Computed values

## BaAg2(011) (Imma)/K2PtS2(011) (Immm) junction
r2SCAN+rVV10 results
remark: this method failed a lab check: work of separation
work of separation: 0.75 J/m²